DFT results

compound  symmetry  theory  result
orthorhombic Ba$_{4}$Fe$_{2}$O$_{11}$Y$_{2}$  #26  DFT-HSE06  formation energy -2.63 eV per atom
orthorhombic CN$_{4}$Si$_{2}$  #41  DFT-r2SCAN  volume 13.2 Å³ per atom
hexagonal BLiSi  #186  DFT-HSE06  calculated least direct gap 2.04 eV
B2 GaIr  -  DFT-r2SCAN  shear modulus 69 GPa; Young's modulus 188 GPa